DFT results

La3Sc2Ge3 (P63/mcm); OFR2; DOS near E_F (about ±0.4 eV) 1.024 states/eV per atom
Ni2Zr2GeSb (Fdd2), Ta on the Zr site, 1 out of 8; BEEF-vdW; DOS near E_F (about ±0.4 eV) 0.480 states/eV per atom
ordered Sn0.3Ge0.4Si0.3 (Imm2), Sb on the Sn site (site 2 of 3), 1 out of 9; DFT-PBEsol; DOS near E_F (about ±0.4 eV) 0.225 states/eV per atom
Cu4AgU (F-43m), Hf on the U site, 1 out of 4; MS-B86bl (remark: not the ground state); DOS near E_F (about ±0.4 eV) 1.012 states/eV per atom; near-E_F spin polarization 61.93 %; M_tot per cell 4.759 μB; highest spin moment of any atom 1.671 μB
epsilon-nickel nitride; HISS; DOS near E_F (about ±0.4 eV) 0.349 states/eV per atom
AgNiLa2 (P2_1/m), neutral La self-interstitial, supercell size: 32 atoms; DFT-HSE06; DOS near E_F (about ±0.4 eV) 0.695 states/eV per atom
Ti4CaO8 (R-3m), N on the O site (site 2 of 2), with 3.12% nitrogen; MS-B86bl; DOS near E_F (about ±0.4 eV) 0.445 states/eV per atom
V5As3 (C2/c), P on the As site (next to 2 As and 8 V), 1 out of 12; HSE12s; DOS near E_F (about ±0.4 eV) 0.446 states/eV per atom
Ni5Ta (F-43m), neutral Ni antisite on the Ta site, supercell size: 24 atoms; DFT (LDA); DOS near E_F (about ±0.4 eV) 1.257 states/eV per atom
1T-NbS2 (P-3m1), Se substituting for S, 2.78% Se; optPBE-vdW; DOS near E_F (about ±0.4 eV) 0.512 states/eV per atom
AlTa3B8 (P6/mmm); DFT-PBEsol (remark: doubtful: the average over energy may be far from the value at the Fermi level itself, and can even change the other way); DOS near E_F (about ±0.4 eV) 0.234 states/eV per atom
V3C2 (Cmcm), Fe on the vanadium site (4-fold site), 1 out of 18; DFT-r2SCAN; DOS near E_F (about ±0.4 eV) 0.561 states/eV per atom